Computed values

According to r²SCAN, cubic rubidium magnesium hydride (temperature: 300, carriers: holes, doping: 19) has a mobility of holes at 300 K by AMSET along the second-best axis of 368 cm²/(V s), a share of polar phonons in the pure crystal's scattering of holes at 300 K of 95 %, a rate at which polar phonons scatter holes in the pure crystal at 300 K of 6.1 per ps, a mobility with 10¹⁹ holes per cm³ at 300 K by AMSET of 77 cm²/(V s), a conductivity with 10¹⁹ holes per cm³ at 300 K by AMSET of 124 S/cm and a peak figure of merit with holes at 300 K for an assumed lattice of 0.62.
According to AMSET (r2SCAN's bands fitted to HSE06's, with spin-orbit coupling), LiNaS (P4/nmm) (temperature: 300, bands: hse06, carriers: holes, doping: 19) has a mobility of holes at 300 K by AMSET along the second-best axis of 7 cm²/(V s), a share of polar phonons in the pure crystal's scattering of holes at 300 K of 97 %, a rate at which polar phonons scatter holes in the pure crystal at 300 K of 247.0 per ps, a conductivity with 10¹⁹ holes per cm³ at 300 K by AMSET of 11 S/cm and a Seebeck coefficient with 10¹⁹ holes per cm³ at 300 K by AMSET of 424 μV/K.
According to r²SCAN, AlCaTeBr3 (P3m1) (temperature: 300, carriers: holes, doping: 19) has a mobility of holes at 300 K by AMSET along the second-best axis of 39 cm²/(V s), a share of polar phonons in the pure crystal's scattering of holes at 300 K of 86 %, a holes' deformation potential of 2.2 eV and an electronic permittivity, as AMSET was given it of 3.8.
At the r²SCAN level, Li2ThN2 (P-3m1) (temperature: 300, carriers: holes, doping: 19) shows a mobility of holes at 300 K by AMSET along the second-best axis of 61 cm²/(V s), a mobility with 10¹⁹ holes per cm³ at 300 K by AMSET of 57 cm²/(V s), a conductivity with 10¹⁹ holes per cm³ at 300 K by AMSET of 92 S/cm and a peak figure of merit with holes at 300 K for an assumed lattice of 0.32.
At the r²SCAN level, SrS2 (strontium disulfide) (I4/mcm) (temperature: 300, carriers: holes, doping: 19) shows a mobility of holes at 300 K by AMSET along the second-best axis of 38 cm²/(V s), a share of polar phonons in the pure crystal's scattering of holes at 300 K of 98 %, a mobility with 10¹⁹ holes per cm³ at 300 K by AMSET of 41 cm²/(V s), a conductivity with 10¹⁹ holes per cm³ at 300 K by AMSET of 65 S/cm, a peak figure of merit with holes at 300 K for an assumed lattice of 0.15 and a holes' deformation potential of 2.5 eV.
According to r²SCAN, Mg6SbPN2 (P4/mmm) (temperature: 300, carriers: holes, doping: 19) has a mobility of holes at 300 K by AMSET along the second-best axis of 35 cm²/(V s), a share of polar phonons in the pure crystal's scattering of holes at 300 K of 99 %, a rate at which polar phonons scatter holes in the pure crystal at 300 K of 56.2 per ps, a mobility with 10¹⁹ holes per cm³ at 300 K by AMSET of 135 cm²/(V s), a conductivity with 10¹⁹ holes per cm³ at 300 K by AMSET of 216 S/cm and a peak figure of merit with holes at 300 K for an assumed lattice of 0.17.
According to r²SCAN, Ga2CaN2 (R-3m) (temperature: 300, carriers: holes, doping: 18) has a mobility of holes at 300 K by AMSET along the second-best axis of 69 cm²/(V s), a share of polar phonons in the pure crystal's scattering of holes at 300 K of 93 %, a mobility with 10¹⁸ holes per cm³ at 300 K by AMSET of 193 cm²/(V s), a conductivity with 10¹⁸ holes per cm³ at 300 K by AMSET of 31 S/cm, a peak figure of merit with holes at 300 K for an assumed lattice of 0.29 and a holes' deformation potential of 3.4 eV.
At the AMSET (r2SCAN's bands fitted to HSE06's, with spin-orbit coupling) level, ZnBe4S5 (Cm) (temperature: 300, bands: hse06, carriers: holes, doping: 19) shows a mobility of holes at 300 K by AMSET along the second-best axis of 59 cm²/(V s), a share of polar phonons in the pure crystal's scattering of holes at 300 K of 84 %, a rate at which polar phonons scatter holes in the pure crystal at 300 K of 21.8 per ps, a conductivity with 10¹⁹ holes per cm³ at 300 K by AMSET of 64 S/cm and a Seebeck coefficient with 10¹⁹ holes per cm³ at 300 K by AMSET of 308 μV/K.
According to r²SCAN, ZnMg3O4 (I4/mmm) (temperature: 300, carriers: holes, doping: 19) has a mobility of holes at 300 K by AMSET along the second-best axis of 74 cm²/(V s), a share of polar phonons in the pure crystal's scattering of holes at 300 K of 96 %, a mobility with 10¹⁹ holes per cm³ at 300 K by AMSET of 38 cm²/(V s), a conductivity with 10¹⁹ holes per cm³ at 300 K by AMSET of 61 S/cm, a peak figure of merit with holes at 300 K for an assumed lattice of 0.44 and a holes' deformation potential of 2.6 eV.